{"formula": "displacement of 2 H₂O from [Ba(H₂O)₉]²⁺(aq) by C₂H₆O₇P₂²⁻(aq) to form [Ba(C₂H₆O₇P₂)(H₂O)₇](aq)", "case": "ligand, in any protonation state: 1-hydroxyethane-1,1-diphosphonate", "xc": "ωB97M-V/SMD//B3LYP-D4 with 12 explicit outer waters", "remark": "this method missed its lab check; the method's mean absolute error on like measurements is 2.5 log units", "log10 of the complex formation constant at 25 °C": 2.3, "standard Gibbs free energy of reaction at 25 °C [kJ/mol]": -12.9}
{"formula": "the aqueous equilibrium [Rh(H2O)6]³⁺ + NH2OH ⇌ [Rh(NH2OH)(H2O)5]³⁺ + H2O", "case": "ligand, in any protonation state: hydroxylamine", "xc": "DLPNO-CCSD(T)/CBS//B3LYP-D4 plus ωB97M-V/SMD solvation with no outer waters", "remark": "the same calculation in ωB97M-V/SMD missed its lab check; the method's mean absolute error on like measurements is 9.5 log units", "log10 of the complex formation constant at 25 °C": 13.1}
{"formula": "reaction of [Sn(H₂O)₅]²⁺ with NH₃ in water to give [Sn(NH₃)(H₂O)₄]²⁺ and H₂O", "xc": "r2SCAN-D4/SMD//B3LYP-D4 with 12 explicit outer waters", "remark": "the same calculation in ωB97M-V/SMD missed its lab check; the method's mean absolute error on like measurements is 2.9 log units", "log10 of the complex formation constant at 25 °C": 1.8}
{"formula": "aqueous equilibrium [Ru(SO4)(H2O)5] + SO4²⁻ ⇌ [Ru(SO4)2(H2O)4]²⁻ + H2O", "case": "ligand, in any protonation state: sulfate", "xc": "ωB97M-V/SMD//B3LYP-D4 with 12 explicit outer waters", "remark": "this method missed its lab check; the method's mean absolute error on like measurements is 2.5 log units", "log10 of the complex formation constant at 25 °C": 3.0, "standard Gibbs free energy of reaction at 25 °C [kJ/mol]": -17.4}
{"formula": "complex formation step NH₃ + [Rh(NH₃)(H₂O)₅]³⁺ ⇌ [Rh(NH₃)₂(H₂O)₄]³⁺ + H₂O in aqueous medium", "xc": "DLPNO-CCSD(T)/CBS//B3LYP-D4 plus ωB97M-V/SMD solvation with no outer waters", "remark": "the same calculation in ωB97M-V/SMD missed its lab check; the method's mean absolute error on like measurements is 9.5 log units", "log10 of the complex formation constant at 25 °C": 15.5}
{"formula": "the aqueous equilibrium [Hg(C2H3N3)(H2O)5]²⁺ + C2H3N3 ⇌ [Hg(C2H3N3)2(H2O)3]²⁺ + 2 H2O", "case": "ligand, in any protonation state: 1,2,4-triazole", "xc": "ωB97M-V/SMD//B3LYP-D4 with no outer waters", "remark": "this method missed its lab check; the method's mean absolute error on like measurements is 9.3 log units; a structure keeps a stray imaginary mode", "log10 of the complex formation constant at 25 °C": 5.9, "standard Gibbs free energy of reaction at 25 °C [kJ/mol]": -33.7}
{"formula": "reaction [Co(H₂O)₆]²⁺ + C₉H₆NO⁻ ⇌ [Co(C₉H₆NO)(H₂O)₄]⁺ + 2 H₂O in aqueous solution", "case": "ligand, in any protonation state: 8-hydroxyquinolinate", "xc": "r2SCAN-D4/SMD//B3LYP-D4 with no outer waters", "remark": "the same calculation in ωB97M-V/SMD missed its lab check; the method's mean absolute error on like measurements is 10.1 log units", "log10 of the complex formation constant at 25 °C": 17.5}
{"formula": "displacement of 3 H₂O from aqueous [Sn(SO₄)(H₂O)₃] by SO₄²⁻ to form [Sn(SO₄)₂]²⁻", "case": "ligand, in any protonation state: sulfate", "xc": "PBE0-D3(BJ)/SMD//B3LYP-D4 with no outer waters", "remark": "the same calculation in ωB97M-V/SMD missed its lab check; the method's mean absolute error on like measurements is 10.0 log units", "log10 of the complex formation constant at 25 °C": 9.1}
{"formula": "formation of [Mn(C₂H₄NO₂)₂(H₂O)₂] and 2 H₂O from [Mn(C₂H₄NO₂)(H₂O)₄]⁺ and C₂H₄NO₂⁻ in aqueous solution", "case": "ligand, in any protonation state: glycinate", "xc": "ωB97M-V/C-PCM//B3LYP-D4 with no outer waters", "remark": "the same calculation in ωB97M-V/SMD missed its lab check", "log10 of the complex formation constant at 25 °C": 11.8}
{"formula": "reaction of aqueous [CeF₂(H₂O)₆]⁺ with F⁻ yielding dissolved [CeF₃(H₂O)₄] plus 2 H₂O", "xc": "r2SCAN-D4/SMD//B3LYP-D4 with no outer waters", "remark": "the same calculation in ωB97M-V/SMD missed its lab check; the method's mean absolute error on like measurements is 10.1 log units; Ce's f orbital was held fixed, which can move it by several kJ/mol", "log10 of the complex formation constant at 25 °C": 14.2}
{"formula": "aqueous complexation reaction [Fe(H₂O)₆]³⁺ + C₆H₁₂NO₄⁻ = [Fe(C₆H₁₂NO₄)(H₂O)₂]²⁺ + 4 H₂O", "case": "ligand, in any protonation state: bicinate", "xc": "r2SCAN-D4/SMD//B3LYP-D4 with no outer waters", "remark": "the same calculation in ωB97M-V/SMD missed its lab check; the method's mean absolute error on like measurements is 10.1 log units", "log10 of the complex formation constant at 25 °C": 27.1}
{"formula": "[Cr(H₂O)₆]³⁺(aq) + C₂H₄O₇P₂⁴⁻(aq) ⇌ [Cr(C₂H₅O₇P₂)(OH)(H₂O)₃]⁻(aq) + 2 H₂O", "case": "ligand, in any protonation state: 1-hydroxyethane-1,1-diphosphonate", "xc": "r2SCAN-D4/SMD//B3LYP-D4 with no outer waters", "remark": "the same calculation in ωB97M-V/SMD missed its lab check; the method's mean absolute error on like measurements is 10.1 log units", "log10 of the complex formation constant at 25 °C": 54.9}